When a free-standing α-Al2O3(01-12) slab (corundum, R-3c) with 8 cation layers (indexed on a 4.8 × 4.8 × 13.0 Å cell, 2×2 cell, bare, doped with 2 Mg for Al and 1 O vacancy per 97 Å² cell, dopants in the outermost cation layer) is calculated with r2SCAN on r2SCAN+rVV10 geometries (remark: the same calculation in r2SCAN+rVV10 missed its lab check), the segregation energy relative to the film centre, negative if favourable is -1.247 eV per Mg.
We ran TASK on HfAu3 [Pmmn] (with the a axis shorter than b) (remark: not checked against measurements) and found that its ballistic-limit conductance per cross-sectional area, current crossing the (111) plane is 0.523 ×10¹⁵ S/m² and its average Sharvin conductance per unit area over all plane orientations is 0.539 ×10¹⁵ S/m².
We ran r2SCAN+rVV10//rev-vdW-DF2 on O2 on Ru(0001) with 1.9 preadsorbed MeCp ligands per nm² (1.59 nm² cell) (remark: the same calculation in rev-vdW-DF2 missed its lab check on clean surfaces; an adsorbed state may be short-lived) and found that its energy of adsorption (negative = exothermic) is -2.13 eV.
When the gas-phase dissociation VH(OEt)3⁻ → V(OEt)3 + H⁻ is calculated with ωB97M-V//ωB97X-D3(BJ) (remark: not checked against measurements), the energy change on dissociation at 0 K is 3.00 eV.